When the point defect Crᵢ in 4H-carborundum in No. 186 (4H structure, +1 charge state, spin moment 1 μB, carrier scattering excluded, n_def = 1×10²⁰ cm⁻³) is calculated with HSE06 (partly with r2SCAN force constants) + T-matrix and Boltzmann transport (remark: the same calculation in r2SCAN missed its lab check on dopants that give free carriers; the defect's scattering is probably a little low; leaves out scattering by the defect's spin or reorientation), the phonon thermal conductivity normal to the c-axis at room temperature is 255 W m⁻¹ K⁻¹ and the lattice thermal conductivity along the c axis at room temperature is 216 W m⁻¹ K⁻¹.
We ran HSE06 hybrid DFT on the point defect Sc_Al in rhombohedral lanthanum aluminium oxide (global-minimum configuration found for each charge state) (remark: rough, as the host's stress is far from linear; the supercell may bias an open shell's anisotropy; not checked against measurements) and found that its (+1/0) charge transition level above the VBM at -1.5% hydrostatic volume change is 0.098 eV, its (+1/0) charge transition level above the VBM at +1.5% hydrostatic volume change is 0.127 eV, its ε(+1/0) − E_VBM at +2% biaxial (001) strain is 0.131 eV, its (+1/0) charge transition level above the VBM at -1% strain under uniaxial stress along [100], most favorable defect orientation is 0.014 eV and its (+1/0) charge transition level above the VBM at +1% strain under uniaxial stress along [100], most favorable defect orientation is 0.089 eV.
When gaseous SiH2ISiHClI is calculated with ωB97X-D3(BJ), the net dipole moment is 0.79 D.
When the reaction CH3Cl* → CH3* + Cl* on Al-terminated NiAl(100) is calculated with RPBE//rev-vdW-DF2 (remark: not checked against measurements), the ΔE_rxn (species adsorbed separately) is -2.55 eV.
When the point defect Ta_Hf in hafnium(IV) oxide (HfO₂) in No. 29 (charge -2, spin 1/2, about C1 symmetry, nucleus: O with 3 Hf at 2.05 to 2.49 Å and 1 Ta at 2.10 Å, 2.1 Å from the atom with the most spin) is calculated with HSE06 hybrid DFT (remark: this charge is never the stable one; the electron may be partly the host's own), the isotropic ¹⁷O hyperfine constant A_iso is 0.23 MHz, the ¹⁷O anisotropic hfi parameter (A∥ − a)/2 is -4.75 MHz, the ¹⁷O CQ is -1.33 MHz, the asymmetry of the EFG tensor is 0.53, the site spin magnetisation (Voronoi-cell integration) is 0.051 electrons and the site-projected net spin of p character (PAW sphere) is 0.011 electrons.
We ran HSE06 hybrid DFT on N substituting for O near the a-HfO₂/a-InGa₃Zn₂O₈ interface (1.1 Å deep in the a-HfO₂ layer measured from interface 1, bonded to 3 Hf) (remark: one site in one model; this method missed its lab check) and found that its isotropic part of the 14N hyperfine tensor at the atom with the largest spin, charge state 0 is 20.7 MHz.
When the etch step CH3Cl(g) → CH3 (on 3 Ti) + Cl (on 3 Ti) (CH3Cl breaking its C-Cl bond) on bare Ti(0001) (1.19 nm² cell) is calculated with RPBE//r2SCAN+rVV10 (remark: not checked against measurements; its electronic state is in doubt; r2SCAN+rVV10's magnetism here may be an artefact), the adsorption energy before reaction (negative if bound) is -0.08 eV and the reaction energy relative to the separated reactants is -3.29 eV.
When RuCl₂(CO)₃(ads) on RuAl(100) (Al-term., 5.6 CH₃/nm² preadsorbed) (1.07 nm² surface supercell) is calculated with RPBE//rev-vdW-DF2 (remark: the same calculation in rev-vdW-DF2 missed its lab check on clean surfaces; the layer rearranges into a higher form than its reference, and a lower one may exist), the adsorption energy E_ads (negative = bound) is -0.44 eV.
We ran optB88-vdW//rev-vdW-DF2 on CH₃ on the Al-terminated (110) surface of Al₃Ti precovered with 15.0 F/nm² (1.4 nm² surface supercell) (remark: the same calculation in rev-vdW-DF2 missed its lab check on clean surfaces; the surface itself rearranges; the layer rearranges into a lower form than its reference; may include a further rebuilding of the surface) and found that its adsorption energy E_ads (negative = bound) is -2.83 eV and its change in E_ads with respect to the pristine surface (positive = less strongly bound) is -0.88 eV.
When the Zn_Al-Zr_Al complex in alpha-aluminum(III) oxide (global-minimum configuration found for each charge state) is calculated with r2SCAN meta-GGA (remark: the supercell may bias an open shell's anisotropy; not checked against measurements), the dΔE_f/dε for (001) in-plane biaxial strain (positive in tension), q = -1, εF = 0 at the VBM is -562 meV/%, the minimum ∂E_form/∂ε over orientations, uniaxial tension along [100] with lateral relaxation, charge state -1, Fermi level at Ev is -222 meV/% and the formation energy change per unit tensile strain under [100] uniaxial stress, highest value over orientations, q = -1, EF at the valence band maximum is -184 meV/%.
When the first transition state in the aqueous cleavage of the Si-N bond of Si(OH)3-NHSiH3 (a cluster model of silicon nitride) by F⁻ (6 further explicit waters, etchant at 1 mol/L, associative path; at this point: Si-F forms) is calculated with ωB97M-V/SMD//B3LYP-D4, the Wiberg bond index of the Si–N bond to the leaving group is 0.78, the IAO net charge q(Si) of the central atom is 1.86 e, the q_IAO(leaving N) is -1.19 e and the Si-F Wiberg bond order (forming bond) is 0.20.
We ran r2SCAN+rVV10//rev-vdW-DF2 on the elementary step Rh(acac)(CO)₂* → Rh(acac)(CO)* + CO* on the rhodium (111) surface predosed with 15.9 Zn per nm² (1.57 nm² cell, acac: acetylacetonate) (remark: the same calculation in rev-vdW-DF2 missed its lab check on clean surfaces' barriers; the slab's lower magnetic state isn't used) and found that its reaction barrier measured from the adsorbed reactant is 0.63 eV and its TS energy vs. gas-phase reactant is -0.51 eV.
When gold impurity atoms dissolved in ruthenium monosilicide (RuSi) in No. 221 (chemical-potential range limited by precipitation of the pure elements or by vacancies forming spontaneously, without other compounds as competing phases) is calculated with optB86b-vdW on r2SCAN geometries (remark: the same calculation in r2SCAN missed its lab check; may not be converged with the cell's size; this route is in doubt), the equilibrium activation energy Q for diffusion via Ru vacancies in the Ru-rich limit, measured from its lowest-energy site is 5.45 eV, the Ru-rich equilibrium activation enthalpy of diffusion via V_Si, with its most stable site as the zero of energy is 2.07 eV, the Si-rich equilibrium activation enthalpy of diffusion via V_Ru, with its most stable site as the zero of energy is 3.92 eV and the equilibrium activation energy Q for diffusion via Si vacancies in the Si-rich limit, measured from its lowest-energy site is 2.95 eV.
We ran ωB97M-V/SMD//B3LYP-D4 on the first intermediate in the aqueous cleavage of the In-O bond of In(OH)F(H2O)-OIn(OH)2(H2O) (a cluster model of In2O3) by HF2⁻ (3 further explicit waters, etchant at 1 mol/L, a path on which the metal first binds the new group; at this point: with the bond whole and a new group other than water on the metal) and found that its Wiberg bond index of the In–O bond to the leaving group is 0.34, its IAO net charge q(In) of the central atom is 1.59 e and its q_IAO(leaving O) is -0.91 e.
When the point defect Sr_Ga in beta-gallium sesquioxide in No. 12 (charge +2, spin 3/2, on the Ga site with 6 O at a mean 2.00 Å, about Cs symmetry, nucleus: O with 3 Ga at 1.92 to 2.07 Å, 5.18 Å from the atom with the most spin) is calculated with PBEsol on HSE06 geometries (remark: a lower, rearranged state exists; a state with opposed spins is lower; the ground state is unsure), the isotropic ¹⁷O hyperfine constant A_iso is -17.1 MHz, the ¹⁷O anisotropic hfi parameter (A∥ − a)/2 is -20.2 MHz, the ¹⁷O CQ is -1.87 MHz and the site spin magnetisation (Voronoi-cell integration) is 0.388 electrons.
We ran LAK with a full core hole on r2SCAN geometries on an O atom (neighbours Zn at 1.86 Å (which has 4 O), Zn at 1.90 Å (4 O), In at 2.09 Å (5 O)) in In-Ga-Zn oxide (amorphous, 2:1:3 metal atomic ratio) (pristine, quenched model 3, 1 eV broadening, energies calibrated against the measured ZnO peak) (remark: not checked against measurements; a learned potential made the glass) and found that its X-ray absorption cross-section σ at O K-edge peak 1 of 3 is 1.09 Mb, its peak absorption cross section at the oxygen K edge (2nd peak out of 3) is 0.66 Mb and its σ_abs at the 3rd of 3 O K-edge peaks is 0.48 Mb.
We ran r2SCAN+rVV10 on the etch step (*N)3Si(NH2) + HF(g) + HF(g) → (*N)3SiF + HF(g) + NH3(g) (HF replacing NH2, with a second HF as the proton's relay) on amorphous Si₃N₄ functionalized with NH₂ (4.3/nm²) and NH (4.3/nm²) (at the Si atom initially coordinated to four N atoms at 1.72, 1.75, 1.77 and 1.77 Å, breaking the 1.72 Å bond, 1.16 nm² supercell) (remark: this method missed its lab check on barriers; a higher saddle may lie on the way; a proton is already shared or passed in the adsorbed state; its edge-sharing tetrahedra may be unusually reactive; one patch of a glass that a learned potential made; one site of one small amorphous model; the saddle covers only a later part of the step; the surface is metastable, as it has a lower form) and found that its activation energy Ea with respect to the adsorbed reactant state is 1.12 eV.
We ran DFT-LDA on Hf₀.₅Zr₀.₅O₂ (polar orthorhombic, No. 29) doped with Ca and Ta on 6.25% and 12.5% of the cation sites respectively (stress-free, one Hf₁₃Zr₁₃Ta₄Ca₂O₆₄ SQS, monodomain, 1 = long axis, 3 = polarization direction with fluorite as the nonpolar reference) (remark: not checked against measurements) and found that its elastic constant C11 is 394 GPa, its elastic constant C22 is 385 GPa, its elastic constant C33 is 362 GPa, its elastic constant C23 is 132 GPa, its elastic constant C13 is 127 GPa and its elastic constant C12 is 161 GPa.
We ran rev-vdW-DF2 on the reaction Ru(cymene)(chd)* → Ru(cyclo[CH2CHCHCHCHCH])(cymene)* + H* on Ru(10-15) precovered with 5.9 O per nm² (1.69 nm² cell, chd: 1,3-cyclohexadiene, cymene: p-cymene) (remark: this method missed its lab check on clean surfaces' barriers; the barrier may be far too high, as the path may not begin at the reactant's lowest pose; the layer rearranges into a higher form than its reference, and a lower one may exist; the search may have missed a lower arrangement of the layer; it binds differently on the clean surface) and found that its ETS(covered) − ETS(clean), both relative to the gas phase is 3.03 eV.
We ran GGA-PBEsol on vacancies created by randomly removing Al atoms in YAl₃ in No. 194 (8% of Al sites, equivalent to 6.2 per 100 total lattice sites) and found that its typical Y–Y nearest-neighbor distance is 4.18 Å, its typical nearest-neighbor distance from Y to Al is 3.01 Å and its typical Al–Al nearest-neighbor distance is 2.74 Å.
When interstitial F at the coincidence interface of B20 CoSi(001) with two sheets of graphene (one solute atom per 0.77 nm², matched at 4:15 surface cells, rotated by 15°, graphene strained by 0.8% and -3%) is calculated with r2SCAN+rVV10 (remark: not checked against measurements; an idealized interface, with no sites tried inside the graphene; r2SCAN probably overstates its magnetism; may not be fully relaxed; the host has moments that may be an artifact; the interface was relaxed in a higher electronic state), the free-surface segregation energy from an interstitial site in bulk CoSi (negative if bound), solute on the CoSi fracture surface is -6.47 eV.
When octafluorocyclobutane adsorbed on bare AlN(10-10) (molecular adsorption, coverage 1.08 nm⁻²) is calculated with r2SCAN+rVV10 (remark: not checked against measurements), the adsorption energy (negative if bound) is -0.62 eV.
We ran LAK on r2SCAN geometries on an O atom (bonded to 2 In and 2 Zn; 2.62 Å from the defect) at an O vacancy with one H 3.4 Å away (charge -1; as H on metal; the missing O was bonded to 3 In and 1 Zn; the metals nearest to the vacant site are Zn at 1.6 Å, In at 1.9 Å, In at 1.9 Å, In at 2.8 Å and In at 3.4 Å) in amorphous InZnO_x (In/Zn = 1/1) (remark: such values missed their lab check; a learned potential made the glass; it may ionize in a larger cell; metals trap two of the electrons, and in HSE06 such forms are almost never as stable as charge +1) and found that its ¹⁷O NMR quadrupolar coupling parameter C_Q is 1.92 MHz.
When the N_O-N_O complex in hexagonal lanthanum sesquioxide in No. 164 (+3 charge state, spin-1/2, at O sites with 4 and 4 La neighbors at average distances of 2.39 and 2.39 Å respectively, near-Ci symmetry) is calculated with HSE06 hybrid DFT, the summed spin population Σρ(La) is 0.07 electrons, the summed spin population Σρ(N) is 0.83 electrons and the summed spin population Σρ(O) is 0.10 electrons.